Calculated properties

crystal & space group & system & functional & work function [eV] \\
\hline
tetragonal HfZrCu (101) surface & P4/nmm, #129 & - & r²SCAN & 3.80 \\
tetragonal HfTaNi (310) surface & P4/mbm, #127 & spin polarization neglected & r²SCAN & 3.99 \\